DFT results

[r2SCAN with spin–orbit coupling] arsenopyrite-type FeAsSe (remark: The undoped crystal's own electrons and holes change the coefficient by 10 μV/K or more up to 10¹⁹ per cm³ at 600 K and up to 10²⁰ at 900 K, and the second set's often at heavier doping and lower temperature too. Those values, of which some even have their sign reversed, hang on the gap, and on giving electrons and holes the same relaxation time. r2SCAN usually makes a gap too narrow): Seebeck coefficient along the most conductive principal axis at room temperature without doping = 172 μV/K, Seebeck coefficient along the most conductive principal axis at 600 K without doping = -52 μV/K, Seebeck coefficient along the most conductive principal axis at 900 K without doping = -135 μV/K, thermopower S at room temperature (undoped, direction of second-highest electrical conductivity) = 174 μV/K, thermopower S at 600 K (undoped, direction of second-highest electrical conductivity) = 92 μV/K, thermopower S at 900 K (undoped, direction of second-highest electrical conductivity) = 31 μV/K